Within r²SCAN, a neutral C vacancy (site 1 of 4) in TiSi5C6 (R3) (48-atom cell) is found to have an average outward relaxation of the first-neighbor shell around the defect of -0.091 Å and a largest displacement magnitude among host-lattice atoms of 0.361 Å.